Calculated properties

compound & symmetry & method & remark & net moment [μB/atom] \\
\hline
ZrAg$_{3}$TeI$_{5}$ & Cm, #8 & r2SCAN+rVV10 & - & 0.00 \\
Co$_{6}$CaO$_{12}$ & C2/m, #12 & r2SCAN+U & - & 0.00 \\
Mo$_{3}$Sc$_{2}$O$_{12}$ & R$\bar{3}$c, #167 & r²SCAN & - & 0.00 \\
Nb$_{4}$Sc$_{2}$C$_{3}$N$_{3}$ & P$\bar{3}$m1, #164 & r²SCAN & - & 0.00 \\
BaPdAs2O7 & C2/m & r2SCAN+rVV10 & - & 0.00 \\
RuSc$_{2}$Ge & F$\bar{4}$3m, #216 & HSE & - & 0.00 \\
B$_{2}$P$_{2}$O$_{7}$F$_{2}$ & P$\bar{3}$, #147 & r²SCAN & - & 0.00 \\
NbAu$_{2}$CuTe$_{4}$ & P$\bar{4}$2m, #111 & r²SCAN & - & 0.00 \\
brownmillerite Sr2In2O5 & Ima2 & r²SCAN & - & 0.00 \\
Ga$_{3}$Co$_{8}$Mn$_{4}$Si & R$\bar{3}$m, #166 & r²SCAN & the magnetic order is undecided & 1.11 \\
HgCdSnS4 & Imma & r2SCAN+rVV10 & - & 0.00 \\
Al$_{2}$GaBO$_{6}$ & Pna2$_{1}$, #33 & r²SCAN & - & 0.00 \\
MgKHF$_{2}$ & P6$_{3}$/mmc, #194 & r2SCAN+rVV10 & - & 0.00 \\
Cd$_{2}$YLiTe$_{4}$ & P$\bar{3}$m1, #164 & r2SCAN+rVV10 & - & 0.00 \\
Zn3NF3 & Pm-3m & r²SCAN & - & 0.00 \\
IrCr$_{2}$B$_{6}$ & Cmcm, #63 & r²SCAN & - & 0.00 \\